DFT results

Formula & Symmetry & Theory & Lowest ω$_{opt}$(Γ) (< 0 if imaginary) [cm-1] \\
\hline
In$_2$Pd$_3$Ge & R-3m & SevenNet-0 (machine-learned potential) & -55.11 \\